Simulation summary

compound & symmetry & case & method & remark & result \\
\hline
Mg2Si & P-62m & (10-10) surface, 18.2 Å film & r2SCAN & - & electronic DOS in a window of about ±0.2 eV centered on the Fermi energy 0.179 states/eV per atom \\
monoclinic Ti$_{3}$V$_{2}$N$_{4}$ & C2/m & (001) slab, film 6.2 angstroms in thickness & r2SCAN+D3(BJ)-ATM & - & electronic DOS in a window of about ±0.2 eV centered on the Fermi energy 0.660 states/eV per atom \\
orthorhombic YPt$_{2}$Si & Pnma & (100) slab, film 10.9 angstroms in thickness & HSE06 & - & electronic DOS in a window of about ±0.2 eV centered on the Fermi energy 0.440 states/eV per atom \\
Ba$_{2}$Zn & - & (110) film, around 12 Å in thickness & LDA & - & electronic DOS in a window of about ±0.2 eV centered on the Fermi energy 1.114 states/eV per atom \\
Mn2Fe3Al4 & - & (10-10) film, about 14 Å thick (on the ordered crystal's own axes), with Ga for the outermost Al & PBEsol & - & electronic DOS in a window of about ±0.2 eV centered on the Fermi energy 0.846 states/eV per atom; spin polarization P close to the Fermi level -19.10 %; highest spin moment of any atom 3.315 μB \\
tetragonal TiVMoCo & P4mm & (110) slab, film 8.5 angstroms in thickness & optB86b-vdW & - & electronic DOS in a window of about ±0.2 eV centered on the Fermi energy 1.158 states/eV per atom \\
orthorhombic ZrCuSn & Pnma & (010) slab, film 6.5 angstroms in thickness & LDA & - & electronic DOS in a window of about ±0.2 eV centered on the Fermi energy 0.782 states/eV per atom \\
Ti5Te & Cmmm & (100) surface, 6.0 Å film & PBEsol & - & electronic DOS in a window of about ±0.2 eV centered on the Fermi energy 1.426 states/eV per atom \\
tetragonal HfVGa & P4/nmm & - & r2SCAN-L & - & electronic DOS in a window of about ±0.2 eV centered on the Fermi energy 0.835 states/eV per atom \\
rhombohedral Ta$_{7}$Ir$_{6}$ & R-3m & (10-11) slab, film 4.5 angstroms in thickness & HSE06 & - & electronic DOS in a window of about ±0.2 eV centered on the Fermi energy 0.707 states/eV per atom \\
tetragonal MgHfZrAg & P4mm & (110) slab, film 6.7 angstroms in thickness & PBEsol & - & electronic DOS in a window of about ±0.2 eV centered on the Fermi energy 1.095 states/eV per atom \\
tetragonal Sc$_{4}$GeS$_{3}$ & I4/mmm & (100) slab, film 5.2 angstroms in thickness & PBEsol & doubtful & electronic DOS in a window of about ±0.2 eV centered on the Fermi energy 0.448 states/eV per atom \\
tetragonal LaTiGe & P4/nmm & (100) slab, film 4.1 angstroms in thickness & PBEsol & - & electronic DOS in a window of about ±0.2 eV centered on the Fermi energy 0.941 states/eV per atom; spin polarization P close to the Fermi level 6.26 %; highest spin moment of any atom 0.746 μB \\
monoclinic Mo$_{2}$ReSSe$_{5}$ & Cm & sheet, 2-layer-thick film & optB88-vdW & - & electronic DOS in a window of about ±0.2 eV centered on the Fermi energy 0.585 states/eV per atom \\
orthorhombic Ra$_{2}$PdO$_{3}$ & Immm & (001) slab, film 6.7 angstroms in thickness & PBEsol & - & electronic DOS in a window of about ±0.2 eV centered on the Fermi energy 0.209 states/eV per atom \\
hexagonal Cr$_{4}$ZnC$_{2}$P & P-6m2 & (11-20) slab, film 4.3 angstroms in thickness & PBEsol & - & electronic DOS in a window of about ±0.2 eV centered on the Fermi energy 0.779 states/eV per atom; spin polarization P close to the Fermi level -3.05 %; highest spin moment of any atom 0.925 μB \\
rhombohedral V$_{4}$Pt & R-3m & (10-11) slab, film 10.5 angstroms in thickness & WC & - & electronic DOS in a window of about ±0.2 eV centered on the Fermi energy 1.096 states/eV per atom \\
hexagonal Ti$_{5}$In & P-62m & (10-10) slab, film 17.5 angstroms in thickness & HSE06 & - & electronic DOS in a window of about ±0.2 eV centered on the Fermi energy 0.655 states/eV per atom \\
MgCu2In & P63/mmc & (11-20) surface, 10.9 Å film & mBEEF & doubtful & electronic DOS in a window of about ±0.2 eV centered on the Fermi energy 0.400 states/eV per atom \\
Sc2Pd2Ag & P4/mbm & - & HSE06 & doubtful & electronic DOS in a window of about ±0.2 eV centered on the Fermi energy 0.727 states/eV per atom \\
tetragonal YPdBC & P4/nmm & (100) slab, film 11.1 angstroms in thickness & PBEsol & - & electronic DOS in a window of about ±0.2 eV centered on the Fermi energy 0.231 states/eV per atom \\
trigonal TiMo$_{2}$ & P-3m1 & - & LDA & - & electronic DOS in a window of about ±0.2 eV centered on the Fermi energy 1.049 states/eV per atom; mean Fermi speed 3.917 10⁵ m/s \\
tetragonal NbVB & I4/mmm & (100) slab, film 4.9 angstroms in thickness & optB88-vdW & - & electronic DOS in a window of about ±0.2 eV centered on the Fermi energy 1.057 states/eV per atom \\
Ir$_{2}$CoZn & - & (110) film, around 8 angstroms thick, outermost cobalt swapped out for iron & HSE06 & - & electronic DOS in a window of about ±0.2 eV centered on the Fermi energy 0.421 states/eV per atom; spin polarization P close to the Fermi level -27.11 %; highest spin moment of any atom 3.423 μB \\